First-principles data

Within r²SCAN + SOC, Mn5Sn (Cmmm) is found to have a magnetocrystalline anisotropy K of 0.22 MJ/m³ and an E_MCA of 0.027 meV per magnetic atom.
LaSiP3 (P21/c) was studied in HSE06 + SOC, where its Seebeck coefficient α at 600 K without doping equals -245 uV/K.
Within r²SCAN+rVV10, iridium-193 Mössbauer spectra of Fe2IrI8 (Cm) is found to have an Ir quadrupole splitting of -0.48 mm/s, a principal component of the electric field gradient at the iridium site of -3.12 ×10²¹ V/m² and an asymmetry parameter of the electric field gradient at Ir of 0.03.
ilmenite-type CuVO3 (R-3) was studied in GW (G0W0 from r²SCAN), where its calculated bandgap energy equals 0.77 eV.
Within HSE06 + SOC, electron carriers in La2MgSnO6 (R-3) is found to have an absolute Seebeck coefficient S(T = 600 K) at doping level N = 1e+18 cm⁻³ of -553 uV/K, an absolute Seebeck coefficient S(T = 600 K) at doping level N = 1e+19 cm⁻³ of -357 uV/K, an absolute Seebeck coefficient S(T = 600 K) at doping level N = 1e+20 cm⁻³ of -186 uV/K and an absolute Seebeck coefficient S(T = 600 K) at doping level N = 1e+21 cm⁻³ of -82 uV/K.
Vanadium incorporated on the Mg sublattice in BiMg2O2(PO4) (Pnma) (Wyckoff position 4c at (0.41, 0.25, 0.8), growth conditions giving the defect its lowest formation energy) was studied in r²SCAN with HSE06 band edges, where its E_form (EF at midgap) equals 1.43 eV.
the magnesium silicon arsenide (001) [I-42d]/InGaP2(001) [P-4m2] [zincblende (100)] interface, fit 3 was studied in r²SCAN+rVV10 with HSE06 band edges (remark: not checked against measurements), where its VBM of MgSiAs2 relative to InGaP2 equals 0.06 eV and its CBM of MgSiAs2 relative to InGaP2 equals 0.03 eV.
A Nb interstitial (Nb_i) in Sr2NbN3 (C2/c) was studied in r²SCAN with HSE06 band edges, where its (0/+) donor level above the valence band equals 2.38 eV, its donor ionization energy (0/+) equals 0.98 eV, its acceptor ionization energy (-/0) equals 2.70 eV and its (-/0) acceptor level below the conduction band equals 0.66 eV.